First-principles data

K3Mg(CO3)(PO4) in Pmmn by r²SCAN shifted to the HSE06 gap → refractive index at 589 nm (along a) 1.59, refractive index at 589 nm (along b) 1.52, refractive index at 589 nm (along c) 1.59
strontium lead manganese chloride (SrPb2MnCl8) in P2/m by r²SCAN+U+rVV10 shifted to the HSE06 gap → refractive index at 589 nm (at 21° from c) 1.93, refractive index at 589 nm (at 21° from a) 1.95, refractive index at 589 nm (along b) 1.96
cesium bismuth beryllium chloride (CsBiBeCl6) in P3 by r²SCAN+rVV10 shifted to the HSE06 gap → refractive index at 589 nm (across c) 1.84, refractive index at 589 nm (along c) 1.78
rubidium cerium actinium oxide (Rb3CeAc3O8) in R-3m by r²SCAN shifted to the HSE06 gap → refractive index at 589 nm (across c) 1.86, refractive index at 589 nm (along c) 1.74
CsAuThSe3 in Cmcm by r²SCAN+rVV10 shifted to the HSE06 gap → refractive index at 589 nm (along a) 2.84, refractive index at 589 nm (along b) 2.55, refractive index at 589 nm (along c) 2.84
Ba5Si2N6 in C2/m by r²SCAN shifted to the HSE06 gap → refractive index at 589 nm (at 32° from c) 2.45, refractive index at 589 nm (at 45° from a) 2.55, refractive index at 589 nm (along b) 2.64
Fe2O(BO3) in Pmc21 by r²SCAN+U shifted to the HSE06 gap → refractive index at 589 nm (along a) 1.43, refractive index at 589 nm (along b) 2.18, refractive index at 589 nm (along c) 1.95
C6H5N2NaO6 in C2 by r²SCAN+rVV10 shifted to the HSE06 gap → refractive index at 589 nm (at 14° from c) 1.58, refractive index at 589 nm (along b) 2.08, refractive index at 589 nm (at 18° from a) 2.57
SbSeS5 in P1 by r²SCAN+rVV10 shifted to the HSE06 gap → refractive index at 589 nm (at 40° from b) 2.60, refractive index at 589 nm (at 16° from c) 2.79, refractive index at 589 nm (at 49° from a) 2.91
aluminum tungsten oxide (Al2WO6) in P-31m by r²SCAN shifted to the HSE06 gap → refractive index at 589 nm (across c) 2.24, refractive index at 589 nm (along c) 2.38
ZnGa2GeN4 in I-42m by r²SCAN shifted to the HSE06 gap → refractive index at 589 nm (across c) 2.32, refractive index at 589 nm (along c) 2.33
Zn2(PO4)F in C2/c by r²SCAN shifted to the HSE06 gap → refractive index at 589 nm (nearly perpendicular to the bc plane) 1.68, refractive index at 589 nm (along b) 1.69, refractive index at 589 nm (at 7° from c) 1.69
Na2SmTbSe4 in P2/m by r²SCAN+rVV10 shifted to the HSE06 gap → refractive index at 589 nm (perpendicular to the ab plane) 2.43, refractive index at 589 nm (along b) 2.62, refractive index at 589 nm (along a) 2.62
ZnAl2SeS3 in P1 by r²SCAN shifted to the HSE06 gap → refractive index at 589 nm (at 42° from c) 2.31, refractive index at 589 nm (at 51° from c) 2.32, refractive index at 589 nm (at 43° from b) 2.33
thallium(III) phosphate (TlPO4) in Cmcm by r²SCAN shifted to the HSE06 gap → refractive index at 589 nm (along a) 1.84, refractive index at 589 nm (along b) 1.92, refractive index at 589 nm (along c) 1.90
ZnSiSb2 in I-42d by r²SCAN+rVV10 shifted to the HSE06 gap → refractive index at 589 nm (across c) 5.26, refractive index at 589 nm (along c) 5.39
thallium copper manganese chloride (Tl2CuMnCl6) in I4/m by r²SCAN+U shifted to the HSE06 gap → refractive index at 589 nm (across c) 3.04, refractive index at 589 nm (along c) 2.28
LaNiB3O7 in Cmme by r²SCAN+U shifted to the HSE06 gap → refractive index at 589 nm (along a) 1.87, refractive index at 589 nm (along b) 1.86, refractive index at 589 nm (along c) 1.89
pseudowollastonite (calcium metasilicate) in C2/c by r²SCAN shifted to the HSE06 gap → refractive index at 589 nm (nearly perpendicular to the bc plane) 1.63, refractive index at 589 nm (along b) 1.63, refractive index at 589 nm (at 3° from c) 1.66 [experiment: CaSiO3 (pseudowollastonite (α)): refractive index 1.61 (at 589 nm, in the basal plane)]
Na3MoO3N in Pmn2_1 by r²SCAN shifted to the HSE06 gap → refractive index at 589 nm (along a) 1.76, refractive index at 589 nm (along b) 1.76, refractive index at 589 nm (along c) 1.95
C6H5BF2O2 in P2_1/c by r²SCAN+rVV10 shifted to the HSE06 gap → refractive index at 589 nm (nearly perpendicular to the bc plane) 1.58, refractive index at 589 nm (along b) 1.75, refractive index at 589 nm (at 9° from c) 1.87
Mg3MnTe4 in P-4m2 by r²SCAN+rVV10 shifted to the HSE06 gap → refractive index at 589 nm (across c) 2.42, refractive index at 589 nm (along c) 2.39
strontium lead platinum oxide (Sr4PbPt4O11) in P-1 by r²SCAN shifted to the HSE06 gap → refractive index at 589 nm (at 44° from a) 2.74, refractive index at 589 nm (at 46° from a) 2.75, refractive index at 589 nm (at 27° from c) 2.81
Hf15SiO32 in P1 by r²SCAN shifted to the HSE06 gap → refractive index at 589 nm (at 43° from a) 2.05, refractive index at 589 nm (at 41° from c) 2.10, refractive index at 589 nm (at 49° from c) 2.11